Computed values

formula & space group & case & method & remark & theoretical E$_g$ [eV] & measured \\
\hline
trigonal Mg$_7$HgS$_6$Se$_2$ & P3m1 & - & r2SCANh & - & 2.38 & - \\
orthorhombic SnZnCu$_2$SeTe$_3$ & Ama2 & - & HSE06 hybrid DFT & doubtful & 0.37 & - \\
tetragonal Al$_2$ScYN$_4$ & I$\bar{4}$m2 & - & HSE06 hybrid DFT & - & 2.12 & - \\
InC4O2F2 & P-1 & - & HSEsol & - & 2.07 & - \\
monoclinic La$_3$AsS$_3$ & P2$_1$/m & uniaxial strain ∥ [001]: +1.6%, transverse dimensions constant & SCAN0 & - & 1.75 & - \\
orthorhombic Nb$_2$HfP & Cmcm & - & HLE17 & - & 0.00 & - \\
PtB & R-3m & - & HSE06 hybrid DFT & - & 0.00 & - \\
triclinic C$_{10}$H$_8$Br$_2$F$_2$N$_2$Pd & P$\bar{1}$ & - & HSE06 hybrid DFT & - & 3.80 & - \\
trigonal TiCoN$_2$ & P3m1 & - & rVV10 & - & 0.00 & - \\
trigonal Ru$_3$TiCN$_3$ & P3m1 & - & vdW-DF3-opt1 & - & 0.00 & - \\
monoclinic Ga$_2$Sr$_3$As$_4$ & C2/m & ε_[010] = +0.5%, uniaxial & AM05 & - & 0.00 & - \\
hexagonal AlZr$_6$Si & P$\bar{6}$m2 & - & optB88-vdW & - & 0.00 & - \\
rhombohedral Ni$_3$IrTi$_4$ & R$\bar{3}$m & +0.8% (0001) biaxial strain & HSE06 hybrid DFT & - & 0.00 & - \\
cubic PdRb$_2$H$_6$ & Fm$\bar{3}$m & -0.5% (001) biaxial strain & HSE06 hybrid DFT & - & 4.52 & - \\
antiperovskite Sr3SnO & Pm-3m & +4.5% shear strain between [110] and [001] & r2SCAN meta-GGA & - & 0.00 & - \\
orthorhombic Hf$_2$TiZr$_3$Ge$_4$ & Amm2 & - & HSE06 hybrid DFT & - & 0.00 & - \\
monoclinic Ge$_2$H$_6$Zn & P2$_1$/c & - & HSE06+D3 & - & 3.57 & - \\
tetragonal InLaCd$_2$Si & I4mm & fixed Mg$_2$LaInSi cell & r2SCAN meta-GGA & - & 0.00 & - \\
BaZnInGa2 & Imm2 & - & r2SCAN meta-GGA & - & 0.00 & - \\
hexagonal AlGaSe$_2$ & P$\bar{6}$m2 & -3% (0001) biaxial strain & DD-r2SCANH & - & 2.48 & - \\
monoclinic Zn$_3$AsCl$_2$Br & Pm & - & DFT (PBEsol) & - & 1.08 & - \\
TiSi & P213 & on the lattice of MnSi & LDA (VWN) & - & 0.00 & unstrained TiSi (Pnma): band gap 0 eV (metallic, no gap) \\
orthorhombic GaB$_3$N$_4$ & Imm2 & pressure: 4 GPa & HSE06@PBE & - & 2.49 & - \\
monoclinic AuAgS$_2$ & C2/m & - & DFT-LDA & - & 0.00 & - \\